Compound, Symmetry, System, Method, Remark, Result
cubic gallium(III) arsenide, -, "P_As defect, neutral charge state", PBEsol (partly with r2SCAN force constants) + T-matrix and Boltzmann transport, the same calculation in r2SCAN missed its lab check, defect density threshold for 10% suppression of κ_ph at T = 300 K 9.6e+19 cm⁻³
zinc-blende indium(III) phosphide, -, "Sb_In defect, neutral charge state", HSE06 (partly with r2SCAN force constants) + T-matrix and Boltzmann transport, "the same calculation in r2SCAN missed its lab check; from a small supercell, whose images affect the defect strongly; the force constants are rough", defect density threshold for 10% suppression of κ_ph at T = 300 K 3e+17 cm⁻³; defect density threshold for 50% suppression of κ_ph at T = 300 K 1.1e+19 cm⁻³
zinc-blende GaP, F-43m, "La on Ga's site, neutral", HSE06 (partly with r2SCAN force constants) + T-matrix and Boltzmann transport, "the same calculation in r2SCAN missed its lab check; from a small supercell, whose images affect the defect strongly", defect density threshold for 10% suppression of κ_ph at T = 300 K 1.4e+18 cm⁻³; defect density threshold for 50% suppression of κ_ph at T = 300 K 2.1e+19 cm⁻³
zinc-blende GeSi, -, "W_Ge defect, ordered host lattice, charge-neutral defect, N↑ − N↓ = 2", PBEsol (partly with r2SCAN force constants) + T-matrix and Boltzmann transport, "the same calculation in r2SCAN missed its lab check; leaves out scattering by the defect's spin or reorientation; from a small supercell, whose images affect the defect strongly; the real, disordered material conducts heat much less well", defect density threshold for 10% suppression of κ_ph at T = 300 K 1.3e+18 cm⁻³; defect density threshold for 50% suppression of κ_ph at T = 300 K 3.3e+19 cm⁻³
zinc-blende GaSb, F-43m, "Zn on Ga's site, charge -1, no free-carrier scattering", HSE06 (partly with r2SCAN force constants) + T-matrix and Boltzmann transport, the same calculation in r2SCAN missed its lab check on dopants that give free carriers; the defect's scattering is probably a little low, defect density threshold for 10% suppression of κ_ph at T = 300 K 8.2e+19 cm⁻³
BN, F-43m, "Zn on B's site, charge +1, 2 unpaired electrons, no free-carrier scattering", PBEsol (partly with r2SCAN force constants) + T-matrix and Boltzmann transport, "the same calculation in r2SCAN missed its lab check on dopants that give free carriers; the defect's scattering is probably a little low; leaves out scattering by the defect's spin or reorientation; rough, as its spin state depends on the k-points", defect density threshold for 10% suppression of κ_ph at T = 300 K 2.3e+18 cm⁻³; defect density threshold for 50% suppression of κ_ph at T = 300 K 4.5e+19 cm⁻³
MgO, Fm-3m, "Co on Mg's site, charge +1, no free-carrier scattering", HSE06 (partly with r2SCAN force constants) + T-matrix and Boltzmann transport, the same calculation in r2SCAN missed its lab check on dopants that give free carriers; the defect's scattering is probably a little low, defect density threshold for 10% suppression of κ_ph at T = 300 K 7.3e+19 cm⁻³
beta-Ga2O3, C2/m, "Cl on O's site, threefold (two octahedral Ga neighbors) O site, charge +1, no free-carrier scattering, averaged over directions", PBEsol (partly with r2SCAN force constants) + T-matrix and Boltzmann transport, the same calculation in r2SCAN missed its lab check on dopants that give free carriers; the defect's scattering is probably a little low, defect density threshold for 10% suppression of κ_ph at T = 300 K 9.4e+19 cm⁻³
alpha-Al2O3, R-3c, "Au on Al's site, charge +2, no free-carrier scattering, averaged over directions", PBEsol (partly with r2SCAN force constants) + T-matrix and Boltzmann transport, the same calculation in r2SCAN missed its lab check on dopants that give free carriers; the defect's scattering is probably a little low; may not be converged in the phonon mesh, defect density threshold for 10% suppression of κ_ph at T = 300 K 1.3e+19 cm⁻³; defect density threshold for 50% suppression of κ_ph at T = 300 K 2.2e+20 cm⁻³
C, Fd-3m, "Y on C's site, neutral, 1 unpaired electron", r2SCAN + T-matrix and Boltzmann transport, "this method missed its lab check; leaves out scattering by the defect's spin or reorientation; rough, as a distortion around the defect is nearly unstable", defect density threshold for 10% suppression of κ_ph at T = 300 K 1e+18 cm⁻³; defect density threshold for 50% suppression of κ_ph at T = 300 K 1.2e+19 cm⁻³
zinc-blende indium(III) arsenide, -, "C_As defect, defect charge -1, carrier-phonon scattering not included", PBEsol (partly with r2SCAN force constants) + T-matrix and Boltzmann transport, the same calculation in r2SCAN missed its lab check on dopants that give free carriers; the defect's scattering is probably a little low; the host's gap nearly or wholly closes in this functional, defect density threshold for 10% suppression of κ_ph at T = 300 K 2.5e+19 cm⁻³; defect density threshold for 50% suppression of κ_ph at T = 300 K 4.6e+20 cm⁻³
beta-carborundum, -, "H_C defect, defect charge +3, carrier-phonon scattering not included", r2SCAN + T-matrix and Boltzmann transport, "this method missed its lab check on dopants that give free carriers; the defect's scattering is probably a little low; rough, as an atom is too loosely held to be harmonic", defect density threshold for 10% suppression of κ_ph at T = 300 K 2e+18 cm⁻³; defect density threshold for 50% suppression of κ_ph at T = 300 K 4e+19 cm⁻³
rutile stannic oxide, P42/mnm, "F_O defect, charge state +1, free-carrier scattering neglected, directionally averaged", HSE06 (partly with r2SCAN force constants) + T-matrix and Boltzmann transport, the same calculation in r2SCAN missed its lab check on dopants that give free carriers; the defect's scattering is probably a little low, defect density threshold for 10% suppression of κ_ph at T = 300 K 1.1e+20 cm⁻³
c-elemental silicon, -, "Ni_Si defect, neutral charge state", r2SCAN + T-matrix and Boltzmann transport, "this method missed its lab check; the change in the bonds probably reaches beyond the atoms calculated; rough, as its electronic state depends on the k-points; rough, as an atom is too loosely held to be harmonic", defect density threshold for 10% suppression of κ_ph at T = 300 K 4.6e+17 cm⁻³; defect density threshold for 50% suppression of κ_ph at T = 300 K 1.7e+19 cm⁻³
wurtzite aluminium nitride, P63mc, "Fe_Al defect, isotropic average, -1 charge state, 4 unpaired spins, electron-phonon scattering not included", r2SCAN + T-matrix and Boltzmann transport, this method missed its lab check on dopants that give free carriers; the defect's scattering is probably a little low; leaves out scattering by the defect's spin or reorientation, defect density threshold for 10% suppression of κ_ph at T = 300 K 4e+18 cm⁻³; defect density threshold for 50% suppression of κ_ph at T = 300 K 7.2e+19 cm⁻³
wurtzite BeO, P63mc, "Li on Be's site, charge -1, no free-carrier scattering, averaged over directions", PBEsol (partly with r2SCAN force constants) + T-matrix and Boltzmann transport, the same calculation in r2SCAN missed its lab check on dopants that give free carriers; the defect's scattering is probably a little low, defect density threshold for 10% suppression of κ_ph at T = 300 K 1.8e+19 cm⁻³; defect density threshold for 50% suppression of κ_ph at T = 300 K 2.4e+20 cm⁻³
aluminium antimonide (AlSb), F-43m, "Mg_Al defect, defect charge -1, carrier-phonon scattering not included", PBEsol (partly with r2SCAN force constants) + T-matrix and Boltzmann transport, the same calculation in r2SCAN missed its lab check on dopants that give free carriers; the defect's scattering is probably a little low, defect density threshold for 10% suppression of κ_ph at T = 300 K 1.4e+19 cm⁻³; defect density threshold for 50% suppression of κ_ph at T = 300 K 2.3e+20 cm⁻³
cubic BAs, F-43m, "O on As's site, charge +1, O relaxed off the site, no free-carrier scattering", r2SCAN + T-matrix and Boltzmann transport, this method missed its lab check on dopants that give free carriers, defect density threshold for 10% suppression of κ_ph at T = 300 K 3e+17 cm⁻³; defect density threshold for 50% suppression of κ_ph at T = 300 K 3e+18 cm⁻³
zinc-blende aluminium arsenide, -, "W_Al defect, q = +1, 2S = 2, no scattering by free electrons or holes", PBEsol (partly with r2SCAN force constants) + T-matrix and Boltzmann transport, the same calculation in r2SCAN missed its lab check on dopants that give free carriers; the defect's scattering is probably a little low; leaves out scattering by the defect's spin or reorientation, defect density threshold for 10% suppression of κ_ph at T = 300 K 2.1e+18 cm⁻³; defect density threshold for 50% suppression of κ_ph at T = 300 K 3.9e+19 cm⁻³
beta-trisilicon tetranitride, -, "Se_N defect, N 2c site on the threefold axis, +1 charge state, free-carrier scattering neglected, directionally averaged", PBEsol (partly with r2SCAN force constants) + T-matrix and Boltzmann transport, the same calculation in r2SCAN missed its lab check on dopants that give free carriers; the defect's scattering is probably a little low; this method makes the pure crystal's conductivity far too high; a defect's relative effect may be much too large, defect density threshold for 10% suppression of κ_ph at T = 300 K 4.1e+18 cm⁻³; defect density threshold for 50% suppression of κ_ph at T = 300 K 7.1e+19 cm⁻³
bixbyite indium sesquioxide, -, "Al_i defect, defect charge +3, carrier-phonon scattering not included", PBEsol (partly with r2SCAN force constants) + T-matrix and Boltzmann transport, the same calculation in r2SCAN missed its lab check on dopants that give free carriers; the defect's scattering is probably a little low, defect density threshold for 10% suppression of κ_ph at T = 300 K 1.4e+19 cm⁻³; defect density threshold for 50% suppression of κ_ph at T = 300 K 2.5e+20 cm⁻³
IGZO (ZnInGaO4), R3m, "P_In defect, ordered cell, q = +2, no phonon-electron scattering, isotropic average", PBEsol (partly with r2SCAN force constants) + T-matrix and Boltzmann transport, "the same calculation in r2SCAN missed its lab check on dopants that give free carriers; the defect's scattering is probably a little low; the real, disordered material conducts heat much less well", defect density threshold for 10% suppression of κ_ph at T = 300 K 4.2e+19 cm⁻³; defect density threshold for 50% suppression of κ_ph at T = 300 K 8.1e+20 cm⁻³
wurtzite InN, P63mc, "Sb on In's site, charge +2, no free-carrier scattering, averaged over directions", PBEsol (partly with r2SCAN force constants) + T-matrix and Boltzmann transport, the same calculation in r2SCAN missed its lab check on dopants that give free carriers; the defect's scattering is probably a little low; the host's gap nearly or wholly closes in this functional, defect density threshold for 10% suppression of κ_ph at T = 300 K 1.8e+19 cm⁻³; defect density threshold for 50% suppression of κ_ph at T = 300 K 3e+20 cm⁻³
zinc-blende aluminium phosphide, -, "Zn_Al defect, defect charge -1, carrier-phonon scattering not included", PBEsol (partly with r2SCAN force constants) + T-matrix and Boltzmann transport, the same calculation in r2SCAN missed its lab check on dopants that give free carriers; the defect's scattering is probably a little low, defect density threshold for 10% suppression of κ_ph at T = 300 K 7.9e+18 cm⁻³; defect density threshold for 50% suppression of κ_ph at T = 300 K 1.7e+20 cm⁻³
monoclinic HfO2, P21/c, "W on Hf's site, charge +2, no free-carrier scattering, averaged over directions", PBEsol (partly with r2SCAN force constants) + T-matrix and Boltzmann transport, the same calculation in r2SCAN missed its lab check on dopants that give free carriers; the defect's scattering is probably a little low; the change in the bonds probably reaches beyond the atoms calculated; the host's anharmonic force constants fit less well than usual, defect density threshold for 10% suppression of κ_ph at T = 300 K 1.4e+20 cm⁻³